Simulation summary

La$_5$Rh$_3$ (I$\bar{4}$, tetragonal)
functional: r2SCAN, from the Fermi surface
mean plasma frequency: 0.87 eV

ordered W$_{0.5}$Mo$_{0.5}$Te$_2$ (P$\bar{6}$m2, hexagonal), temperature: 300
functional: r2SCAN+rVV10
highest principal lattice thermal conductivity (LTC) at 300 K from an r2SCAN phonon BTE calculation: 25.55 W/mK
r2SCAN-BTE orientationally averaged lattice thermal conductivity at 300 K in the isotopically pure limit: 18.49 W/mK
Γ$_{4ph}$/Γ$_{total}$ of heat-carrying phonons at 300 K (r2SCAN, BTE): 3.2 %
Λ at κ$_{cum}$/κ$_L$ = 0.5 (r2SCAN phonon BTE, 300 K): 115.3 nm
phononic thermal conductivity κ$_{ph}$ parallel to the crystallographic a axis at 300 K from the BTE at the r2SCAN level: 25.55 W/mK
lattice thermal conductivity along the b axis at 300 K (BTE, r2SCAN): 25.55 W/mK